Simulation summary

PBEsol run on platinum indium germanide Pt4In3Ge in I4/mmm (remark: without LO-TO splitting) finished: ω_max(Γ) = 178 1/cm
r2SCAN run on CrZn12 in Im-3 (remark: not the ground state; doubtful) finished: softest optical mode frequency at q = 0 (negative if unstable) = 50.94 1/cm